DFT results

La2Cu6P3 (P-62m)
functional: DFT-r2SCAN
volume: 16.4 Å³/atom